formula & symmetry & case & theory & remark & result \\
\hline
SnSiSe$_{3}$ & P2$_{1}$/c, monoclinic & In at the Sn position & HSE06 hybrid DFT & further charges may be stable & transition level above valence band (+1/-1) 0.84 eV; transition level below conduction band (+1/-1) 1.37 eV \\
Ba$_{6}$SrZr(BO$_{3}$)$_{6}$ & R-3, rhombohedral & Be at the B position & HSE06 hybrid DFT & - & transition level above valence band (+1/-1) 1.39 eV; transition level below conduction band (+1/-1) 4.49 eV \\
monoclinic aluminum orthoniobate & C2/m, monoclinic & F at the O position, site 4i at 0.37 0 0.81 & HSE06 hybrid DFT & further charges may be stable & transition level above valence band (+1/0) 3.97 eV; transition level below conduction band (+1/0) 0.70 eV \\
K2NiF4-type dicalcium germanate & I4/mmm, tetragonal & N at the O position, site 4c at 0 0.5 0 & HSE06 hybrid DFT & - & transition level above valence band (0/-1) 1.94 eV; transition level below conduction band (0/-1) 3.15 eV \\
CuHg$_{2}$GaS$_{4}$ & I-4, tetragonal & vacant Cu site & DD-RSH-CAM & - & transition level above valence band (0/-1) 0.77 eV; transition level below conduction band (0/-1) 0.50 eV \\
hexagonal La2O3 & P-3m1 & N on O's site & PBE0 & the host may rearrange around N_O(+7); N_O(+7) may not be converged; the host may rearrange around N_O(+5); N_O(+5) may not be converged & transition level above valence band (+7/+5) 0.96 eV \\
cassiterite (tin(IV) oxide) & - & N at the O position next to Nb at the Sn position & HSE06 hybrid DFT & N_O–Nb_Sn(+6) may not be converged; the host may rearrange around N_O–Nb_Sn(+6) & transition level above valence band (+6/+1) 0.66 eV; transition level below conduction band (+6/+1) 2.18 eV \\
4H-carborundum & - & interstitial H atom next to an interstitial O atom & HSE06 hybrid DFT & - & transition level above valence band (+1/-1) 2.42 eV; transition level below conduction band (+1/-1) 0.72 eV \\
AgAlGe$_{2}$O$_{6}$ & C2/c, monoclinic & Mn at the Al position & r²SCAN with HSE06 band edges & further charges may be stable & transition level above valence band (0/-1) 1.97 eV; transition level below conduction band (0/-1) 1.27 eV \\
Y$_{3}$AlO$_{6}$ & Cmc2$_{1}$, orthorhombic & O interstitial & HSE06 hybrid DFT & further charges may be stable & transition level above valence band (+2/0) 0.75 eV; transition level below conduction band (+2/0) 5.33 eV; transition level above valence band (0/-2) 2.48 eV; transition level below conduction band (0/-2) 3.60 eV \\
wurtzite gallium mononitride & P6$_{3}$mc, hexagonal & Ca at the Ga position next to an interstitial F atom & HSE06 hybrid DFT & Ca_Ga–F_i(0) can rearrange into a lower defect; Ca_Ga–F_i can rearrange into a lower defect & transition level above valence band (0/-1) 0.84 eV; transition level below conduction band (0/-1) 2.35 eV \\
wurtzite aluminium nitride & - & Ca at the Al position next to O at the N position & r2SCAN meta-GGA & - & transition level above valence band (+1/0) 0.06 eV \\
AgAlTeSe & I2$_{1}$2$_{1}$2$_{1}$, orthorhombic & Si at the Al position & DD-RSH-CAM & further charges may be stable & transition level above valence band (+1/-1) 2.07 eV; transition level below conduction band (+1/-1) 0.44 eV \\
zinc-blende gallium monoarsenide & F-43m, cubic & vacant As site & r²SCAN with HSE06 band edges & - & transition level above valence band (+1/0) 0.73 eV; transition level below conduction band (+1/0) 0.62 eV; transition level above valence band (0/-1) 0.90 eV; transition level below conduction band (0/-1) 0.45 eV; transition level above valence band (-1/-3) 0.97 eV; transition level below conduction band (-1/-3) 0.38 eV \\
Dy$_{3}$CuGeSe$_{7}$ & P6$_{3}$, hexagonal & vacant Ge site & HSE06 hybrid DFT & 4f levels left out & transition level above valence band (+2/+1) 0.69 eV; transition level below conduction band (+2/+1) 1.34 eV; transition level above valence band (+1/0) 0.85 eV; transition level below conduction band (+1/0) 1.19 eV; transition level above valence band (0/-2) 0.98 eV; transition level below conduction band (0/-2) 1.05 eV \\
chalcopyrite Ga$_{0.5}$Al$_{0.5}$N & - & vacant N site & DD-RSH-CAM & - & transition level above valence band (+3/+2) 0.99 eV; transition level below conduction band (+3/+2) 3.87 eV; transition level above valence band (+2/+1) 1.15 eV; transition level below conduction band (+2/+1) 3.72 eV; transition level above valence band (+1/0) 4.10 eV; transition level below conduction band (+1/0) 0.77 eV \\
ordered ZnTe$_{0.5}$Se$_{0.5}$ & P3m1, trigonal & interstitial H atom & HSE06 hybrid DFT & - & transition level above valence band (+1/-1) 0.91 eV; transition level below conduction band (+1/-1) 0.59 eV \\
Mg$_{2}$Pt$_{3}$O$_{8}$ & C2/m, monoclinic & Li at the Mg position & r²SCAN with HSE06 band edges & further charges may be stable & transition level above valence band (0/-1) 0.62 eV; transition level below conduction band (0/-1) 2.42 eV \\
Sr$_{3}$Ga$_{3}$SbSi$_{2}$O$_{14}$ & P321, trigonal & Al at the Si position & r²SCAN with HSE06 band edges & - & transition level above valence band (+1/0) 0.59 eV; transition level below conduction band (+1/0) 4.92 eV; transition level above valence band (0/-1) 1.47 eV; transition level below conduction band (0/-1) 4.04 eV \\
BaYCuSe$_{3}$ & Cmcm, orthorhombic & N at the Se position, site 4c at 0 0.93 0.25 & r²SCAN+rVV10 with HSE06 band edges & further charges may be stable & transition level above valence band (0/-1) 0.40 eV; transition level below conduction band (0/-1) 1.38 eV \\
La10Se19 & P42/n & F on Se's site, site 2a at 0.25 0.25 0.25 & DD-RSH-CAM & further charges may be stable & transition level above valence band (+1/0) 1.00 eV; transition level below conduction band (+1/0) 0.01 eV \\
MgZn4S5 & P3m1 & S vacancy, site 1a at 0 0 0.13 & HSE06 hybrid DFT & - & transition level above valence band (+2/0) 1.78 eV; transition level below conduction band (+2/0) 1.67 eV; transition level above valence band (0/-1) 3.22 eV; transition level below conduction band (0/-1) 0.23 eV; transition level above valence band (-1/-2) 3.44 eV; transition level below conduction band (-1/-2) 0.01 eV \\
Rb$_{2}$PdF$_{6}$ & Fm-3m, cubic & interstitial Li atom & r²SCAN with HSE06 band edges & further charges may be stable; Its formation energy is below zero at every Fermi level, so either the crystal takes up this defect in bulk, or a competing phase that would limit it isn't listed & transition level above valence band (+1/0) 2.38 eV; transition level below conduction band (+1/0) 2.23 eV \\
h-boron nitride & - & interstitial F atom & r²SCAN+rVV10 with HSE06 band edges & further charges may be stable & transition level above valence band (0/-1) 1.44 eV; transition level below conduction band (0/-1) 4.08 eV \\
rhombohedral Ba$_{2}$BiSbO$_{6}$ & - & N at the O position & r²SCAN with HSE06 band edges & - & transition level above valence band (0/-1) 0.77 eV; transition level below conduction band (0/-1) 2.10 eV \\
CuNb$_{13}$O$_{33}$ & C2/m, monoclinic & vacant Nb site, site 4i at 0.14 0 0.97 & HSE06 hybrid DFT & By its imaginary polar vibration the perfect crystal would distort at 0 K, and these numbers are for the undistorted form & transition level above valence band (-4/-5) 1.61 eV; transition level below conduction band (-4/-5) 0.36 eV \\
zircon lutetium vanadate & - & Zr at the Lu position & HSE06 hybrid DFT & further charges may be stable & transition level above valence band (+1/0) 3.68 eV; transition level below conduction band (+1/0) 0.80 eV \\
WSb$_{2}$O$_{6}$ & P-1, triclinic & Sb interstitial & HSE06 hybrid DFT & - & transition level above valence band (+5/+3) 0.85 eV; transition level below conduction band (+5/+3) 1.59 eV \\
diamond cubic elemental silicon & Fd-3m, cubic & substitutional C atom next to a substitutional S atom & r2SCAN meta-GGA & - & transition level above valence band (+1/0) 0.20 eV \\
Cd2Si2AsP3 & C2 & Li on Cd's site & HSE06 hybrid DFT & - & transition level above valence band (0/-1) 0.03 eV; transition level below conduction band (0/-1) 1.88 eV \\
Ag$_{2}$HgGeTe$_{2}$S$_{2}$ & C2, monoclinic & F at the Te position & r²SCAN+rVV10 with HSE06 band edges & - & transition level above valence band (+1/0) 0.85 eV; transition level below conduction band (+1/0) 0.01 eV \\
InAl$_{2}$Sb$_{3}$ & Cc, monoclinic & interstitial H atom & HSE06 hybrid DFT & - & transition level above valence band (+1/-1) 0.69 eV; transition level below conduction band (+1/-1) 0.93 eV \\